Calculated properties

Calculations on CdHgZnTe3 (I4mm) (at 1 GPa) with SevenNet-0 (machine-learned potential) yield an average volume per atom of 27 Å³ per atom.